Simulation summary

In2SnI2Cl2 (Immm) by r2SCAN+rVV10 -> volume 33.8 Å³/atom
Pd7GaAs2Te2 (I4/mmm) by r2SCAN -> volume 18.8 Å³/atom